HISS run on alpha-Al2O3 [R-3c], Tc on Al's site, net spin 2 μB at charge +2 and 3 μB at charge +1 (remark: such values missed their lab check) finished: relaxation energy (charge +2, from the geometry of charge +1) = 1.15 eV, Huang Rhys factor (charge +2, from the geometry of charge +1) = 14, effective phonon energy (charge +2, along the +2/+1 configuration coordinate) = 75 meV, relaxation energy (charge +1, from the geometry of charge +2) = 1.31 eV, Huang Rhys factor (charge +1, from the geometry of charge +2) = 15, effective phonon energy (charge +1, along the +2/+1 configuration coordinate) = 77 meV